* C2 on Al-terminated Ni2Al3(10-11): r2SCAN+rVV10//rev-vdW-DF2 (remark: the same calculation in rev-vdW-DF2 missed its lab check) ΔE_form (ref. CH4(g) and H2(g)) 3.83 eV
* NH2NH adsorbed on Ru(0001) precovered with 1.3 cod per nm², 1.59 nm² cell, cod: 1,5-cyclooctadiene: r2SCAN+rVV10//rev-vdW-DF2 (remark: the same calculation in rev-vdW-DF2 missed its lab check on clean surfaces) ΔE_form (ref. NH3(g) and H2(g)) 0.42 eV
* CH2CH adsorbed on θ-CuAl2(101) (Al/Cu-terminated): optB88-vdW//rev-vdW-DF2 (remark: the same calculation in rev-vdW-DF2 missed its lab check) ΔE_form (ref. CH4(g) and H2(g)) 2.00 eV
* a Ge vacancy near the interface of SiO2 on Si0.75Ge0.25(110) strained to Si, 6.8 Å into the Si0.75Ge0.25 from interface 1, at a site bonded to 1 Ge + 3 Si, Fermi level at the VBM of Si0.75Ge0.25, against Ge: HISS (remark: one site in one model; not checked against measurements) formation energy (q = -2) 5.80 eV
* V_Ga near the interface of SiO2 on the polar faces of Al0.25Ga0.75N, 5.8 Å into the Al0.25Ga0.75N from interface 1, the metal face, (0001), of Al0.25Ga0.75N against SiO2, at a site bonded to 4 N, Fermi level at the VBM of Al0.25Ga0.75N, against α-Ga: HISS (remark: one site in one model; a hybrid's energy for a metal is a doubtful reference; not checked against measurements) formation energy (q = 0) 7.89 eV, formation energy (q = -1) 9.81 eV
* interstitial O near the interface of Al2O3 on cation-terminated In0.5Ga0.5As(001), 0.8 Å into the In0.5Ga0.5As from interface 2, the lower cation-terminated (001) face of In0.5Ga0.5As against Al2O3, bonded to 1 As + 1 In at charge 0, bonded to 1 Ga + 2 In at charge -2, Fermi level at the VBM of In0.5Ga0.5As, against O2 molecules: r²SCAN (remark: one site in one model; not checked against measurements) formation energy (q = 0) -1.33 eV, formation energy (q = -2) -0.22 eV
* SiH3 adsorbed on a silicon-terminated Mo3Si(110) slab precovered with 17.7 fluorine atoms per nm², surface cell area 1.35 nm²: optB88-vdW//rev-vdW-DF2 (remark: the same calculation in rev-vdW-DF2 missed its lab check on clean surfaces; the surface itself rearranges; the layer rearranges into a higher form than its reference, and a lower one may exist) ΔE_form (ref. SiH4(g) and H2(g)) 1.25 eV, shift in adsorption energy vs. the clean surface (positive if weaker) 2.23 eV
* interstitial Na near the interface of HfO2/SiO2 on Si(001) (model 2), 2.8 Å into the amorphous SiO2 from interface 3, the second interface of SiO2 with HfO2, bonded to 2 O at charge +1, Fermi level at the VBM of Si, against bcc Na: r²SCAN (remark: one site in one model; not checked against measurements) formation energy (q = +1) -2.13 eV
* sodium interstitial close to the amorphous Al2O3/amorphous InGaZnO4 interface, 1.6 Å into the amorphous InGaZnO4 from interface 1, bonded to 4 O at charge +1, Fermi level at the VBM of amorphous InGaZnO4, against bcc Na: HSE06 (remark: one site in one model; a hybrid's energy for a metal is a doubtful reference; not checked against measurements) formation energy (q = +1) -4.05 eV
* interstitial C near the interface of nitrided SiO2 on the polar faces of 4H-SiC, 5.6 Å into the amorphous SiO2 from interface 2, the C face, (000-1), of 4H-SiC against nitrided SiO2, bonded to 2 O + 1 Si at charge +2, bonded to 1 O + 2 Si at charge -2, Fermi level at the VBM of 4H-SiC, against graphite: r²SCAN (remark: one site in one model; not converged with the cell's size; not checked against measurements) formation energy (q = +2) 3.35 eV
* H interstitial near the interface of pseudomorphic Al0.5Ga0.5N with GaN(0001), 5.1 Å into the GaN from interface 2, the N face, (000-1), of GaN against Al0.5Ga0.5N, bonded to 1 N at charge +1, bonded to 3 Ga at charge -1, Fermi level at the VBM of GaN, against H2 molecules: HISS (remark: one site in one model; not checked against measurements) formation energy (q = 0) 3.13 eV, formation energy (q = -1) 5.54 eV
* an N vacancy near the interface of SiO2 on GaN(1-100), 6.2 Å into the GaN from interface 1, at a site bonded to 4 Ga, Fermi level at the VBM of GaN, against N2 molecules: HISS (remark: one site in one model; not checked against measurements) formation energy (q = +3) -0.51 eV, formation energy (q = +2) 0.32 eV, formation energy (q = +1) 1.10 eV, formation energy (q = 0) 4.53 eV, formation energy (q = -1) 8.10 eV
* interstitial O in a-InGaZnO4 at a reduced density of 4.75 g/cm³, relative to (1/2)O2 with EF at the CB minimum, site whose relaxed q = 0 state is a peroxy group, bonds in Å: first O to Ga 1.91 and Zn 2.03, second O to Ga 1.89 and Zn 2.20: r²SCAN (remark: a learned potential made the glass; not checked against measurements, and a related check on crystals missed; one site in one model; a lower form exists) defect formation energy, q = 0 0.91 eV
* Si on Hf's site near the interface of amorphous HfO2 on amorphous In3GaZn2O8, 2.5 Å into the amorphous HfO2 from interface 1, at a site bonded to 8 O, Fermi level at the VBM of amorphous In3GaZn2O8, against Si and hcp Hf: r²SCAN (remark: one site in one model; not checked against measurements) formation energy (q = +2) 3.34 eV, formation energy (q = +1) 3.50 eV
* interstitial O in amorphous In-Ga-Zn-O with an In:Ga:Zn atomic ratio of 1:1:4, site that relaxes to a peroxide ion in charge state 0, with one O bonded to Zn at 2.00 Å and In at 2.20 Å and the second O to two Zn at 1.97 and 1.99 Å, EF = E_CBM, μ referenced to ½O2: HISS (remark: a learned potential made the glass; not checked against measurements, and a related check on crystals missed; one site in one model; includes a lasting rearrangement of the glass) defect formation energy, q = -2 -2.34 eV
* OH coadsorbed with acac on Mo(110) (acac preadsorbed at 2.3 nm⁻²), 1.75 nm² cell, acac: acetylacetonate: rev-vdW-DF2 (remark: this method missed its lab check on clean surfaces; the layer rearranges into a lower form than its reference) ΔE_form (ref. H2O(g) and H2(g)) -1.23 eV
* Al(MeCp)Cl adsorbed on Al-terminated D023-ZrAl3(110): rev-vdW-DF2 (remark: this method missed its lab check) formation energy referenced to solid Al and gas-phase CH4, HCl and H2 3.53 eV
* interstitial H in amorphous In-Ga-Sn-O with an In:Ga:Sn atomic ratio of 4:1:1, site-averaged, Fermi level at the conduction band minimum (n-type limit), ½H2 reference: HISS (remark: a learned potential made the glass; not checked against measurements) defect formation energy, q = +1 -0.90 eV, E_form at charge -1 (only hydride sites included at charge -1) 1.10 eV
* a Si vacancy near the interface of HfO2 on Si(001), 0.3 Å into the Si from interface 2, the lower (001) face of Si against HfO2, at a site bonded to 2 O + 2 Si, Fermi level at the VBM of Si, against Si: HISS (remark: one site in one model; includes a wider rearrangement of the stack; not converged with the cell's size; not checked against measurements) formation energy (q = -2) 4.60 eV
* cyclo-CCCH2CH2CCCHCH adsorbed on Ir(100): r2SCAN+rVV10//rev-vdW-DF2 (remark: the same calculation in rev-vdW-DF2 missed its lab check) ΔE_form (ref. CH4(g) and H2(g)) 7.61 eV
* CH3C adsorbate on Rh(100): optB88-vdW//rev-vdW-DF2 (remark: the same calculation in rev-vdW-DF2 missed its lab check) ΔE_form (ref. CH4(g) and H2(g)) 0.83 eV
* Si vacancy near the pseudomorphic Si0.5Ge0.5/Si(001) interface, 2.0 Å into the Si from interface 1, at a site bonded to 4 Si, Fermi level at the VBM of Si0.5Ge0.5, against Si: r²SCAN (remark: one site in one model; a nearby site is lower; a lower state of another sort isn't counted; not checked against measurements) formation energy (q = +2) 4.73 eV, formation energy (q = +1) 4.28 eV, formation energy (q = 0) 3.84 eV, formation energy (q = -1) 3.92 eV
* chlorine interstitial defect in a-Ga-Zn-O, Ga/Zn = 2/1, at a site where it relaxes in charge state -1 to a chloride ion with Cl–Zn bond lengths of 2.28, 2.71 and 2.82 Å, Fermi level at the CBM, relative to ½Cl2: HSE06 (remark: a learned potential made the glass; not checked against measurements; one site in one model) defect formation energy, q = -1 -1.34 eV
* CH3N(CH3)CHCH adsorbed on Co/Si-terminated CoSi2(110): RPBE//rev-vdW-DF2 (remark: the same calculation in rev-vdW-DF2 missed its lab check) formation energy relative to CH4(g), NH3(g) and H2(g) 4.67 eV